DFT results

According to r²SCAN, the (131) surface of HfGaGe in Cmcm (remark: on (131), with the saddle 0.21 eV below the gas) has a r2SCAN activation energy for H₂ dissociation from the gas phase of 0 eV.
According to r²SCAN, the (001) surface of TaSiTe in P4/nmm (remark: on (001), next to Ta and Te) has a r2SCAN activation energy for H₂ dissociation from the gas phase of 2.03 eV, a r2SCAN transition-state energy for H₂ dissociation of 2.03 eV and an E_FS(H₂ dissociation, adjacent fragments, r²SCAN) of 1.52 eV.
At the r²SCAN level, the (100) surface of KLiBaGeO4 in I-4 (remark: on (100), nearest to O) shows a r2SCAN activation energy for H₂ dissociation from the gas phase of 0.27 eV, a r²SCAN barrier height ΔE‡ for dissociating adsorbed H₂ of 0.36 eV, a r2SCAN transition-state energy for H₂ dissociation of 0.27 eV and an E_FS(H₂ dissociation, adjacent fragments, r²SCAN) of 0.25 eV.
At the r²SCAN level, the Al₂V₄O₉ (0001) surface in P-3c1 (remark: on (0001), next to V) shows a r2SCAN activation energy for H₂ dissociation from the gas phase of 0.35 eV, a r2SCAN transition-state energy for H₂ dissociation of 0.35 eV and an E_FS(H₂ dissociation, adjacent fragments, r²SCAN) of 0.31 eV.
According to r²SCAN, the ZrSiSb (001) surface in P4/nmm (remark: on (001), next to Sb) has a r2SCAN activation energy for H₂ dissociation from the gas phase of 0.93 eV, a r2SCAN transition-state energy for H₂ dissociation of 0.93 eV and an E_FS(H₂ dissociation, adjacent fragments, r²SCAN) of -0.09 eV.
At the r²SCAN level, the (1-10) surface of Rh4GaGeAs2 in P1 (remark: on the second side of (1−10), with the saddle 0.27 eV below the gas) shows a r2SCAN activation energy for H₂ dissociation from the gas phase of 0 eV.
At the r²SCAN level, the TiPt₂Cd (001) surface in P4/mmm (remark: on (001), next to Pt) shows a r2SCAN activation energy for H₂ dissociation from the gas phase of 0.35 eV, an E_FS(H₂ dissociation, adjacent fragments, r²SCAN) of 0.17 eV and a r2SCAN transition-state energy for H₂ dissociation of 0.35 eV.
According to the study of a molecule's splitting in DFT (r2SCAN, on a path from the gas that only a learned potential relaxed), the Ba₃O₂Te (010) surface in Immm (remark: on (010)) has a r2SCAN activation energy for H₂ dissociation from the gas phase of 0 eV.
At the r²SCAN level, the Hf₂BBi₂ (0001) surface in P-3m1 (remark: on (0001), nearest to Bi) shows a r2SCAN activation energy for H₂ dissociation from the gas phase of 2.23 eV and a r2SCAN transition-state energy for H₂ dissociation of 2.23 eV.
According to r²SCAN, the LiMgNiZn₃ (001) surface in C2 (remark: on (001), nearest to Ni) has a r2SCAN activation energy for H₂ dissociation from the gas phase of 0.35 eV.
At the r²SCAN level, the Pr₁₃In₄As₁₀ (001) surface in Immm (remark: on the Pr side of (001), next to In and Pr) shows a r2SCAN activation energy for H₂ dissociation from the gas phase of 0.09 eV, a r²SCAN barrier height ΔE‡ for dissociating adsorbed H₂ of 0.18 eV and a r2SCAN transition-state energy for H₂ dissociation of 0.09 eV.
At the r²SCAN level, the D022 vanadium trialuminide (112) surface (remark: on (112), with the saddle 0.71 eV below the gas) shows a r2SCAN activation energy for H₂ dissociation from the gas phase of 0 eV.
At the r²SCAN level, the MgPd₂Zn₂ (01-11) surface in P-3m1 (remark: on (01−11), next to Pd) shows a r2SCAN activation energy for H₂ dissociation from the gas phase of 0.46 eV and a r2SCAN transition-state energy for H₂ dissociation of 0.46 eV.
At the r²SCAN level, the Zn₁₅PtTe₁₆ (110) surface in I-42m (remark: on the Zn3PtTe4 side of (110), nearest to Pt) shows a r2SCAN activation energy for H₂ dissociation from the gas phase of 0.23 eV and a r2SCAN transition-state energy for H₂ dissociation of 0.23 eV.
According to r²SCAN, the Ti₂Cd₂B₃ (0001) surface in R-3m (remark: on (0001), nearest to Cd) has a r2SCAN activation energy for H₂ dissociation from the gas phase of 1.71 eV and a r2SCAN transition-state energy for H₂ dissociation of 1.71 eV.
According to r²SCAN, the (110) surface of Cu4Pd12S7 in I-43m (remark: on the CuPd2 side of (110), with the saddle 0.64 eV below the gas) has a r2SCAN activation energy for H₂ dissociation from the gas phase of 0 eV.